rev-vdW-DF2 predicts that an ordered monolayer of the phosphonic acid C11H23O3P (R-PO(OH)2 → RPO3H* + H*, R = undec-10-enyl, H* on a surface anion) on adsorbate-free anatase TiO₂(101) (packing density 5.17 molecules/nm², 2 per supercell) (remark: not checked against measurements; protons moved, so the layer isn't quite the equation's product) has a reaction energy per molecule (from the uncoated surface and the gas, negative if favourable) of -2.64 eV and a reaction energy per area (from the uncoated surface and the gas, negative if favourable) of -13.6 eV/nm². rev-vdW-DF2 gives an ordered monolayer of the thiol C12H23F3S (R-SH → RS* + ½ H2, R = 12,12,12-trifluorododecyl) on adsorbate-free Ir(111) surface (packing density 4.49 molecules/nm², 2 per supercell) (remark: not checked against measurements; a thicker slab probably binds a little more strongly) a reaction energy per molecule (from the uncoated surface and the gas, negative if favourable) of -2.71 eV and a reaction energy per area (from the uncoated surface and the gas, negative if favourable) of -12.2 eV/nm². BEEF-vdW on rev-vdW-DF2 geometries predicts that an ordered monolayer of the thiol C18H38S (R-SH → RS* + H*, R = octadecyl, H* on a surface anion) on pristine (11̄02) face of the α polymorph of Al₂O₃ (packing density 4.11 molecules/nm², 1 per supercell) (remark: not checked against measurements) has a reaction energy per molecule (from the uncoated surface and the gas, negative if favourable) of -2.10 eV. r²SCAN+rVV10 on rev-vdW-DF2 geometries predicts that an ordered monolayer of the sulfonic acid C8H18O3S (R-SO3H → RSO3* + ½ H2, R = octyl) on adsorbate-free Al(111) surface (packing density 4.15 molecules/nm², 2 per supercell) (remark: not checked against measurements; a thicker slab binds a little more weakly) has a reaction energy per molecule (from the uncoated surface and the gas, negative if favourable) of -2.75 eV. rev-vdW-DF2 gives an ordered monolayer of the sulfonic acid C18H38O3S (R-SO3H → RSO3* + H*, R = octadecyl, H* on a surface anion) on bare β-Ga₂O₃(010) (packing density 4.37 molecules/nm², 3 per supercell) (remark: not checked against measurements; the uncoated surface has a lower, rebuilt form) a reaction energy per molecule (from the uncoated surface and the gas, negative if favourable) of -4.12 eV and a reaction energy per area (from the uncoated surface and the gas, negative if favourable) of -18.0 eV/nm². r²SCAN+rVV10 on rev-vdW-DF2 geometries gives an ordered monolayer of the thiol C12H23F3S (R-SH → RS* + H*, R = 12,12,12-trifluorododecyl, H* on a surface anion) on bare rutile SnO₂(110) (packing density 4.66 molecules/nm², 2 per supercell) (remark: not checked against measurements; sensitive to the slab's thickness) a reaction energy per molecule (from the uncoated surface and the gas, negative if favourable) of -2.29 eV. BEEF-vdW on rev-vdW-DF2 geometries predicts that an ordered monolayer of the carboxylic acid C9H18O2 (R-COOH → RCOO* + ½ H2, R = octyl) on adsorbate-free Nb(110) surface (packing density 3.72 molecules/nm², 2 per supercell) (remark: not checked against measurements; a carboxylate has bent over, and binds through its carbon too) has a reaction energy per molecule (from the uncoated surface and the gas, negative if favourable) of -3.19 eV. BEEF-vdW on rev-vdW-DF2 geometries predicts that an ordered monolayer of the phosphonic acid C6H7O3P (R-PO(OH)2 → RPO3H* + ½ H2, R = phenyl) on bare Rh(111) (4.6 molecules per nm², 2 per cell) (remark: not checked against measurements) has a reaction energy per molecule (from the uncoated surface and the gas, negative if favourable) of -1.04 eV and a work function of the uncoated surface of 5.36 eV. optB88-vdW on rev-vdW-DF2 geometries predicts that an ordered monolayer of the phosphonic acid C18H39O3P (R-PO(OH)2 → RPO3H* + H*, R = octadecyl, H* on a surface anion) on clean AlN(101̄0) (packing density 4.32 molecules/nm², 2 per supercell) (remark: not checked against measurements; protons moved, so the layer isn't quite the equation's product; the molecules pull a cation off the surface, and may etch it) has a reaction energy per molecule (from the uncoated surface and the gas, negative if favourable) of -7.92 eV. optB88-vdW on rev-vdW-DF2 geometries gives an ordered monolayer of the carboxylic acid C7H6O2 (R-COOH → RCOO* + ½ H2, R = phenyl) on adsorbate-free Ta(110) surface (packing density 5.21 molecules/nm², 2 per supercell) (remark: not checked against measurements; a carboxylate has bent over, and binds through its carbon too) a reaction energy per molecule (from the uncoated surface and the gas, negative if favourable) of -3.31 eV. r²SCAN+rVV10 on rev-vdW-DF2 geometries gives an ordered monolayer of the thiol C18H38S (R-SH → RS* + ½ H2, R = octadecyl) on bare Co(0001) (4.76 molecules per nm², 1 per cell) (remark: not checked against measurements) a reaction energy per molecule (from the uncoated surface and the gas, negative if favourable) of -3.19 eV and a work function of the uncoated surface of 5.10 eV. rev-vdW-DF2 gives an ordered monolayer of the carboxylic acid C8H8O2 (R-COOH → RCOO* + ½ H2, R = benzyl) on adsorbate-free Ru(0001) surface (packing density 4.54 molecules/nm², 2 per supercell) (remark: not checked against measurements) a reaction energy per molecule (from the uncoated surface and the gas, negative if favourable) of -1.65 eV, a reaction energy per area (from the uncoated surface and the gas, negative if favourable) of -7.5 eV/nm² and a work function of the uncoated surface of 5.38 eV.